With HSEsol, we obtain for a tetragonal Pb₂AlZr₅(1 0 1) slab in I4/mcm (d_slab = 4.9 Å) a theoretical band gap of 0.00 eV.
Calculations on an orthorhombic-I zirconia(0 1 0) slab in Pbca (d_slab = 15.1 Å) with DFT-HSE06 yield a surface energy of 1.76 J/m². When ZrO2 (phase not stated) is measured, the mean surface energy is 0.6 J/m².